{"formula": "monoclinic ordered Cd0.5Zn0.5S", "sg": "Cm", "xc": "r²SCAN", "vibrational Helmholtz energy A_vib at 50 K [meV/atom]": 35, "vibrational Helmholtz energy A_vib at 100 K [meV/atom]": 30, "vibrational Helmholtz energy A_vib at 200 K [meV/atom]": 11, "vibrational Helmholtz energy A_vib at 298 K [meV/atom]": -18, "vibrational Helmholtz energy A_vib at 600 K [meV/atom]": -150, "vibrational Helmholtz energy A_vib at 1000 K [meV/atom]": -384}
{"formula": "rhombohedral Tl3SbS3", "sg": "R3m", "xc": "r2SCAN+rVV10", "vibrational Helmholtz energy A_vib at 50 K [meV/atom]": 19, "vibrational Helmholtz energy A_vib at 100 K [meV/atom]": 9, "vibrational Helmholtz energy A_vib at 200 K [meV/atom]": -24, "vibrational Helmholtz energy A_vib at 298 K [meV/atom]": -69, "vibrational Helmholtz energy A_vib at 600 K [meV/atom]": -250, "vibrational Helmholtz energy A_vib at 1000 K [meV/atom]": -549}
{"formula": "ε-nickel nitride", "xc": "r²SCAN", "vibrational Helmholtz energy A_vib at 50 K [meV/atom]": 53, "vibrational Helmholtz energy A_vib at 100 K [meV/atom]": 51, "vibrational Helmholtz energy A_vib at 200 K [meV/atom]": 39, "vibrational Helmholtz energy A_vib at 298 K [meV/atom]": 18, "vibrational Helmholtz energy A_vib at 600 K [meV/atom]": -84, "vibrational Helmholtz energy A_vib at 1000 K [meV/atom]": -276}
{"formula": "monoclinic tin tungstate (SnWO4)", "sg": "P2_1/c", "xc": "r²SCAN", "vibrational Helmholtz energy A_vib at 50 K [meV/atom]": 63, "vibrational Helmholtz energy A_vib at 100 K [meV/atom]": 60, "vibrational Helmholtz energy A_vib at 200 K [meV/atom]": 48, "vibrational Helmholtz energy A_vib at 298 K [meV/atom]": 27, "vibrational Helmholtz energy A_vib at 600 K [meV/atom]": -73, "vibrational Helmholtz energy A_vib at 1000 K [meV/atom]": -260}